Computed values

PET-OMAD-S (machine-learned potential) predicts that Hf2Zr2NbN5 (space group I4/mmm) (at 5 GPa) has an average volume per atom of 11 Å³/atom. PET-OMat-S (machine-learned potential) predicts that Sn₂Cu₃Ni₃ (space group Pmm2) has an average volume per atom of 14 Å³/atom.